Calculated properties

With PBEsol+SOC, we obtain for Fe2Pd8Ag (space group C2/m) a near-Fermi-level density of states (DOS, window half-width ≈ 0.4 eV) of 0.879 states/eV per atom, a max. atomic spin moment m_s of 3.187 μ_B and a highest atom-resolved orbital moment m_L in absolute value of 0.055 μ_B.

Calculations on Ge15Si (space group Cm) with r²SCAN yield a cell parameter a of 27.11 Å, a unit-cell edge length b of 3.994 Å and a c-axis length of 6.902 Å.

Calculations on the TiSi (010) surface (space group Cmcm, #63) (slab thickness = 9.3 Å) with HSE yield an electron work function of 3.5 eV.

With LDA+SOC, we obtain for the CaGa₃Al (100) surface (space group I4mm, #107) (slab thickness = 6.5 Å) a theoretical E_gap of 0.0 eV.

With r²SCAN, we obtain for ScAgTe₂O₈ (space group Cmmm, #65) a cell parameter a of 6.768 Å, a unit-cell edge length b of 7.185 Å, a c-axis length of 6.216 Å, a theoretical density of 5.889 g cm⁻³, an average nearest-neighbor distance of 1.970 Å and a minimum distance between any two atoms of 1.868 Å.

With HSE, we obtain for In₂Ga₆As₂Bi₅Sb (space group Fmm2, #42) a theoretical E_gap of 0.0 eV.

Calculations on LiMgH₃ (space group R3̄, #148) with PET-OMat-S+D3(BJ) (machine-learned potential) (remark: without LO-TO splitting) yield a top zone-centre optical mode of 1298 cm⁻¹.

With HISS, we obtain for Cs₆Fe₂O₅ (space group Cm, #8) a theoretical largest eigenvalue gap in the neighborhood of the Fermi level of 3.362 eV, a theoretical highest occupied to lowest unoccupied eigenvalue gap of 3.362 eV and a max. atomic spin moment m_s of 3.390 μ_B.

With SG4, we obtain for a Sr atom occupying a K lattice site (Sr_K) in K₂HfTaO₆ (space group Fm3̄m, #225) (1 in every 8 substituted) a substitution energy of -4.6 eV.

With OFR2, we obtain for a Sn atom occupying an Al lattice site (Sn_Al) in PdAl (space group P2₁3, #198) (1 in every 16 substituted) a near-Fermi-level density of states (DOS, window half-width ≈ 0.4 eV) of 0.225 states/eV per atom.

Calculations on a neutral Al vacancy (14-fold site) in Pd4CuAl3 (space group P4/mmm) (32-atom cell) with HSE yield a near-Fermi-level density of states (DOS, window half-width ≈ 0.4 eV) of 0.268 states/eV per atom.

Calculations on neutral antisite Sb on the As sublattice (Sb_As) (site 2 of 3) in In₅AlAs₃Sb₃ (space group P3m1, #156) (pure-element reservoirs, 36-atom supercell) with GGA-PBEsol yield an E_form of 0.2 eV.

With HSE, we obtain for a neutral Zr vacancy (V_Zr) (4-fold site) in Zr₆PtGe₂ (space group P31m, #157) (pure-element reservoirs, 27-atom supercell) (remark: doubtful: it includes the strain energy of another functional's geometry) an E_form of 2.7 eV.

Calculations on InGa₂Al₃Sb₆ (space group R3, #146) with GGA-PBEsol yield a ΔH_f of -0.1 eV atom⁻¹.

Calculations on the (11-20) surface of YAgSe2 (space group P-3m1) (4.0 Å film) with HISS yield a theoretical E_g (direct) of 2.717 eV.

With r²SCAN, we obtain for a neutral Be interstitial in BeZn5S3Se3 (space group Cm) (36-atom cell, from the pure elements) an E_form of 3.3 eV.